compound  case  functional  minimum O-Mo internuclear distance [Å]  net Bader charge of the O solute atom [e]  V_Vor of solute O [Å³]
interstitial oxygen at the asymmetric 48.9° Σ51 boundary (1 -4 0)/(-10 -2 7) in body-centred cubic molybdenum  MLFF-screened site, rank 2 out of 121 counting from the most stable, areal solute concentration 0.81 atoms/nm²  r2SCAN  2.06  -1.23  12.1